Calculated properties

Compound	Symmetry	Case	Method	Remark	Result
Al(N(CH3)2)3 adspecies on the (110) surface of Al/Ru-terminated RuAl	-	-	detailed balance with unit sticking on r²SCAN+rVV10//rev-vdW-DF2	the same calculation in rev-vdW-DF2 missed its lab check on binding energies; the slab's lower magnetic state isn't used	log10 of the thermal desorption rate constant k_des in s⁻¹ at 200 °C -14.9; log10 of the thermal desorption rate constant k_des in s⁻¹ at 300 °C -8.7; log10 of the thermal desorption rate constant k_des in s⁻¹ at 400 °C -4.5
a-In–Ga–Zn–O with cation ratio In:Ga:Zn = 3:1:2	-	O atom (of a hydroxyl; neighbours Zn at 1.99 Å (which has 4 O), In at 2.16 Å (6 O), Ga at 2.30 Å (5 O); H at 0.973 Å; 0.97 Å from the defect) at interstitial H (charge +1; as a hydroxyl; nearest metals Zn at 2.5 Å, In at 2.7 Å, Ga at 2.8 Å, Ga at 3.0 Å and In at 3.1 Å), smeared by 1 eV, energy axis anchored to the peak position measured for ZnO	r²SCAN with a full core hole	not checked against measurements; a learned potential made the glass; the structure isn't a minimum in HSE06	O K-edge peak absorption cross section (single peak) 1.48 Mb
a-In–Ga–Zn–O with cation ratio In:Ga:Zn = 3:2:1	-	O atom (neighbours In at 2.03 Å (which has 4 O), Ga at 2.12 Å (4 O), In at 2.15 Å (6 O), In at 2.28 Å (5 O); 2.33 Å from the defect) at an O vacancy holding one H (charge +1; as H on metal; the missing O was bonded to 1 In, 1 Ga and 1 Zn; nearest metals Ga at 1.8 Å, Zn at 1.9 Å, In at 2.3 Å, Ga at 3.2 Å and Ga at 3.5 Å)	r²SCAN ΔSCF	not checked against measurements; a learned potential made the glass; without the cell's charged background, about 0.2 eV higher per unit of positive charge	O 1s core-level shift (CLS) from the mean O binding energy in the pristine film 0.60 eV
quartz (SiO2)	P3221	N_O–Zr_Si, charge +2, spin 1/2, about C1 symmetry, nucleus: Si with 3 O at 1.58 to 1.69 Å and 1 N at 1.79 Å, 1.79 Å from the atom with the most spin	r²SCAN on HSE06 geometries	-	net spin within the atom's Voronoi cell 0.007 electrons
CH2C(O)CHC(O)O(a) → CH2C(O)CHCO(a) + O(a) on the Rh(100) facet	-	-	rev-vdW-DF2	not checked against measurements	reaction energy for separately adsorbed reactants and products -0.13 eV
zinc-blende GaAs	F-43m	Zn on Ga's site next to a vacancy of As, net spin 1 μB at charge -1 and 0 μB at charge -2	HISS	one charge is never the lowest (negative U); such values missed their lab check	E_opt (vertical), electron photoionization to the conduction band from charge -2 0.98 eV; vertical emission energy for radiative hole capture at charge state -2 0.74 eV
cubic Y2O3	Ia-3	interstitial H next to interstitial H, charge +1, spin 1/2, about C1 symmetry, nucleus: O with 4 Y at 2.26 to 2.33 Å and 1 H at 2.33 Å, 2.33 Å from the atom with the most spin	PBEsol on HSE06 geometries	this charge is never the stable one	isotropic part of the ¹⁷O hyperfine tensor -18.1 MHz; ¹⁷O anisotropic HFCC A_aniso (A∥ = A_iso + 2A_aniso) -16.5 MHz; ¹⁷O quadrupolar coupling constant CQ -1.42 MHz; net spin within the atom's Voronoi cell 0.105 electrons
β-Ga2O3	-	Vac_Ga–H_i, Ga site with O coordination number 4 and average bond distance 1.84 Å, supercell moment 1 μB for charge +1, 2 μB for charge 0, metastable atomic arrangement for charge +1	HISS	may be a broken-symmetry spin state; one charge is never the lowest (negative U); the spin is unsure; the host also self-traps holes; from an extrapolated curve; such barriers missed their lab check, and real ones can be far lower	hole capture barrier Eb (classical, CCD, initial charge state q = 0) 0.00 eV
O3 adsorbed at a fluorinated α-Al2O3(0001) surface carrying 5.1 singly coordinated and 5.1 bridging F atoms per nm²	-	molecular adsorbate, areal density 0.73 nm⁻²	r²SCAN+rVV10	not checked against measurements	adsorption energy E_ads (negative = exothermic) -0.71 eV
gaseous Si(vinyl)	-	name: vinylsilicon	G0W0@ωB97X-D3(BJ)//ωB97X-D3(BJ)	not checked against measurements	binding energy of occupied level 1, counted from the highest, with levels of like energy grouped 7.1 eV; binding energy of occupied level 2, counted from the highest, with levels of like energy grouped 9.8 eV; binding energy of occupied level 3, counted from the highest, with levels of like energy grouped 10.1 eV; binding energy of occupied level 4, counted from the highest, with levels of like energy grouped 10.4 eV; binding energy of occupied level 5, counted from the highest, with levels of like energy grouped 10.9 eV; binding energy of occupied level 6, counted from the highest, with levels of like energy grouped 13.4 eV
zinc-blende-structure ZnS(110), clean	-	etch step *SH + *SH → *S + H2S(g) (H2S forming from SH and a neighbouring SH; once the site has reacted with 2 HBr), lateral cell area of 1.22 nm²	transition-state theory on rev-vdW-DF2//r²SCAN+rVV10	not checked against measurements; the initial surface may have a lower form	log10 of the rate constant for crossing the barrier (in s⁻¹) at 25 °C -4.4; log10 of the rate constant for crossing the barrier (in s⁻¹) at 250 °C 3.2; log10 of the rate constant for crossing the barrier (in s⁻¹) at 600 °C 7.2
bare Al(111)	-	band of the symmetric N-C stretch of CH3 bonded to N (mixed with the rock of CH3 bonded to N; one mode per cell) at the reacting site after the step SiMe3(NMe2) → SiMe3* + NMe2*, 1.1 nm² cell	r²SCAN+rVV10	the product may have lower forms	average length of the stretching bonds 1.448 angstrom; interatomic force constant along the bond axis, from the Cartesian Hessian 20.3 eV/Å²; assigned motion's contribution to the vibrational band 73 %
AlSb	F-43m	substitutional Be on the Al site at the Al-core 30° Shockley partial, Burgers vector 1/6⟨112⟩, line along ⟨110⟩, glide plane (111), core structure: glide set, with its core atoms paired along the line, one defect per 17.5 Å of line	DFT-r2SCAN	not checked against measurements; includes the potential of a charged line, which depends on the cell	(+1/-1) transition level above the bulk valence band maximum for the defect at the dislocation core 0.62 eV
bare TiO2 anatase (101) surface	-	Cl atom (bonded to Mo; one of 2 alike) of intact adsorbed MoOCl4, surface coverage 0.86 nm⁻²	r²SCAN ΔSCF on r²SCAN+rVV10 geometries	not checked against measurements; partly dissociated, with a bond stretched by over 18%; at best metastable, as a reacted form is lower	initial-state contribution to the Cl 2p3/2 core-level shift relative to Cl bonded to Mo in gas-phase MoOCl4 -0.49 eV
a-In–Ga–Zn–O with cation ratio In:Ga:Zn = 2:1:3	-	O atom (bonded to 2 Ga and 1 Zn; 2.91 Å from the defect) at an O vacancy holding one H (charge -1; as H on metal; the missing O was bonded to 2 In and 2 Zn; nearest metals Zn at 1.7 Å, In at 1.8 Å, Zn at 2.0 Å, In at 2.4 Å and In at 3.5 Å)	DFT-r2SCAN	such values missed their lab check; a learned potential made the glass; it may ionize in a larger cell; metals trap two of the electrons, and in HSE06 such forms are almost never as stable as charge +1	nuclear quadrupole coupling constant C_Q of ¹⁷O 4.64 MHz; EFG asymmetry parameter η 0.37
O vacancy with 2 N in place of 2 O beside it near the interface of orthorhombic HfO2(100) on amorphous SiO2	-	0.7 Å beyond interface 1, inside orthorhombic HfO2	TASK	one site in one model; involves a charge at which two N have bonded as N2 or its anion; the defect moves or rebonds away from this site; includes a wider rearrangement of the stack; its depth differs with its charge; the same calculation in HSE06 missed its lab check	Fermi energy, from the orthorhombic HfO2 VBM, at which charge states +6 and +4 are equally stable 1.39 eV
the reaction CoF* → Co* + F* on Co/Si-terminated CoSi2(110)	-	-	RPBE//rev-vdW-DF2	-	intrinsic activation energy of the surface step, from the adsorbed reactant 0.87 eV
monoclinic HfO2	-	Sc_Hf–H_i, charge -1, spin 1/2, about C1 symmetry, nucleus: O with 4 Hf at 2.11 to 2.28 Å, 2.19 Å from the atom with the most spin	DD-PBE0 on HSE06 geometries	this charge is never the stable one	isotropic part of the ¹⁷O hyperfine tensor -9.18 MHz; ¹⁷O anisotropic HFCC A_aniso (A∥ = A_iso + 2A_aniso) -7.60 MHz; ¹⁷O quadrupolar coupling constant CQ -0.54 MHz; net spin within the atom's Voronoi cell 0.079 electrons
amorphous Si3N4 with 4.3 F and 4.3 NH per nm²	-	etch step (*N)2SiF2 + F2(g) → (*N)SiF3 + *NF (F2 breaking the Si-N back bond; once the site has reacted with 1 HF), at the Si that starts bonded to F at 1.58, F at 1.58, N at 1.72 and N at 1.74 Å, whose 1.74 Å bond breaks, 1.16 nm² cell	rev-vdW-DF2//r²SCAN+rVV10	not checked against measurements; its edge-sharing tetrahedra may be unusually reactive; one patch of a glass that a learned potential made; one site of one small amorphous model; the surface is metastable, as it has a lower form	energy change on forming the product from the separated reactants -3.51 eV
bare, unpassivated (10-10) AlN	-	Cl atom (bonded to Ta) of intact adsorbed TaCl5, surface coverage 1.08 nm⁻²	PBEsol ΔSCF on r²SCAN+rVV10 geometries	its lab check passed, but had no case like this; partly dissociated, with a bond stretched by over 18%; at best metastable, as a reacted form is lower	Cl 2p3/2 core ionization energy (relative to the vacuum level of the surface with no adsorbate, calibrated using one experimental peak) 203.30 eV
tetragonal (P42/nmc) HfO2 with Mg on 6.25% of the cation sites and compensating vacancies on 3.12% of the O sites	-	clamped to the polar phase's (111) plane at -2% biaxial strain, in its own lowest orientation, one quasi-random Hf30Mg2O62 cell	HSE06 on r²SCAN+rVV10 geometries	not checked against measurements; the tetragonal cell is distorted, and is tetragonal only on average	highest occupied state relative to that of the polar Pca2_1 film (anion alignment) -0.16 eV; conduction band minimum relative to that of the polar Pca21 film (aligned at the anions) 0.44 eV
amorphous In-Ga-O with In:Ga = 2:1	-	In atom (bonded to 5 O; to 6 O without the defect; 2.90 Å from the defect) at an O vacancy holding one H (charge -1; as H on metal; the missing O was bonded to 1 In and 2 Ga; nearest metals Ga at 1.7 Å, Ga at 1.9 Å, In at 1.9 Å, In at 3.2 Å and In at 3.3 Å)	LAK on r²SCAN geometries	such values missed their lab check, which had only other elements; a learned potential made the glass; it may ionize in a larger cell; metals trap two of the electrons, and in HSE06 such forms are almost never as stable as charge +1; the sign means little, as η is near 1	C_Q(¹¹⁵In) 223 MHz
rhombohedral LaAlO3	R-3c	Ga_La center	DFT-r2SCAN	-	net atomic charge of Ga from Bader analysis, defect charge state +2 1.95 e; net atomic charge of Ga from Bader analysis, defect charge state 0 1.89 e; net atomic charge of Ga from Bader analysis, defect charge state -2 0.76 e
the aqueous cleavage of the Ga-N bond of [Ga(OH)3-NH2]⁻ (a cluster model of GaN in an alkali) by F⁻	-	3 further explicit waters, etchant at 1 mol/L, a path on which the metal first binds the new group	PBE0-D3(BJ)/SMD//B3LYP-D4	this method missed its lab check; the change with temperature is unreliable; continuum solvation is poor at so high a charge; the metal has fewer neighbors than in many solids, so may react far more easily than its film; the metal may hold too few waters; ωB97M-V's barriers on metals are below measured ones	common logarithm of the transition-state theory (TST) rate per bond per second in 1 molar etchant at 80 °C 3.2